First-principles data

Crystal  System  Method  Remark  Result
BAs (F-43m) with 6.25% of the B atoms replaced by Be (2.3×10²¹ cm⁻³)  periodic array of neutral dopants, at the undoped r2SCAN lattice, no spin-orbit coupling  r²SCAN  the same calculation in HSE06 missed its lab check  rigid-band m*$_{opt}$ of the dopant-free host at matched hole concentration 0.379 m₀; unscreened plasma energy of the undoped host in the rigid-band approximation at the same hole concentration 2.88 eV
Si$_3$Ge (space group P-4m2) in which Tl replaces 2.08% of the Si atoms (7.5×10²⁰ cm⁻³)  ordered alloy, periodic array of neutral dopants, site beside 2 Si and 2 Ge, at the undoped r2SCAN lattice, site symmetry mm2, no spin-orbit coupling  TASK on r²SCAN geometries  the same calculation in HSE06 missed its lab check; another form is close in energy, and other methods may prefer it  rigid-band m*$_{opt}$ of the dopant-free host at matched hole concentration 0.315 m₀; unscreened plasma energy of the undoped host in the rigid-band approximation at the same hole concentration 1.82 eV
GaP (F-43m) with S on 3.12% of the P sites (7.7×10²⁰ cm⁻³)  periodic array of neutral dopants, at the undoped r2SCAN lattice, no spin-orbit coupling  r²SCAN  the same calculation in HSE06 missed its lab check  Drude effective mass of the dopant-free host with as many conduction electrons, modelled with rigid bands 0.420 m₀; unscreened plasma frequency ħω_p (rigid-band model of the undoped host, same electron density) 1.59 eV
InAlP$_2$ (P-4m2) with 3.12% of the P sites occupied by Se (6.8×10²⁰ cm⁻³)  ordered alloy, periodic array of neutral dopants, at the undoped r2SCAN lattice, no spin-orbit coupling  LAK on r²SCAN geometries  the same calculation in HSE06 missed its lab check; the sampled k-points may miss some valleys  optical effective mass for the same electron doping modelled by a uniform neutralising background instead of dopants 0.463 m₀; unscreened plasma energy ħω_p of the undoped host at the same electron density in jellium 1.42 eV
2H-MoTe$_2$ (P63/mmc) substitutionally doped with arsenic to 4.1×10²⁰ cm⁻³ (1.56% of the tellurium sites)  bulk layered crystal, periodic array of neutral dopants, at the undoped r2SCAN+rVV10 lattice, no spin-orbit coupling  r²SCAN on r²SCAN+rVV10 geometries  the same calculation in HSE06 missed its lab check; the sampled k-points may miss some valleys  conductivity effective mass of the undoped host with an equal hole concentration in jellium 1.33 m₀; unscreened plasma energy of the pristine host with as many holes and a uniform compensating background charge 0.647 eV
Si$_3$Ge (space group P-4m2) in which Te replaces 3.12% of the Ge atoms (3.8×10²⁰ cm⁻³)  ordered alloy, periodic array of neutral dopants, at the undoped r2SCAN lattice, no spin-orbit coupling  HSE06 on r²SCAN geometries  this method missed its lab check; the sampled k-points may miss some valleys  optical effective mass for the same electron doping modelled by a uniform neutralising background instead of dopants 0.429 m₀; unscreened plasma energy ħω_p of the undoped host at the same electron density in jellium 1.56 eV
AlSb (F-43m) with Be on 6.25% of the Al sites (1.1×10²¹ cm⁻³)  periodic array of neutral dopants, at the undoped r2SCAN+rVV10 lattice, no spin-orbit coupling  LAK on r²SCAN geometries  the same calculation in HSE06 missed its lab check  rigid-band m*$_{opt}$ of the dopant-free host at matched hole concentration 0.446 m₀; unscreened plasma energy of the undoped host in the rigid-band approximation at the same hole concentration 1.82 eV
AlSb (F-43m) with Cd on 3.12% of the Al sites (5.4×10²⁰ cm⁻³)  periodic array of neutral dopants, at the undoped r2SCAN+rVV10 lattice, no spin-orbit coupling  r²SCAN  the same calculation in HSE06 missed its lab check  rigid-band m*$_{opt}$ of the dopant-free host at matched hole concentration 0.417 m₀; unscreened plasma energy of the undoped host in the rigid-band approximation at the same hole concentration 1.33 eV